Within RPBE ΔSCF on r2SCAN+rVV10 geometries, a surface Co atom (bonded to H and 9 Co; level with the adsorbate-free surface's top heavy atom; one of 4 alike) beside reacted SiH3(NiPr2) (split into C6H15NSi (on Co) and 2 × H (on Co)) on bare Co(0001) surface (surface coverage 1.19 nm⁻²) (remark: its lab check passed, but had no case like this; its calibration, in a metal, may not carry over; other products may be lower; about the mean of a spin-split line) is found to have a Co 2p3/2 BE (vs. EF, one-point calibration to experiment) of 778.19 eV.
Within r2SCAN ΔSCF on r2SCAN+rVV10 geometries, a surface Co atom (bonded to H and 7 Si, and to Al of the adsorbate; 0.4 Å below the adsorbate-free surface's top heavy atom) beside reacted AlHMe2 (split into CH3Al (on Co and Si), H (on Co and Si) and CH3 (on Si)) on (111)-oriented CoSi2 with a bare surface ending in the atomic planes Si, Co, Si (surface coverage 0.91 nm⁻²) (remark: its lab check passed, but had no case like this; its calibration, in a metal, may not carry over; other products may be lower) is found to have a Co 2p3/2 BE (vs. EF, one-point calibration to experiment) of 778.52 eV.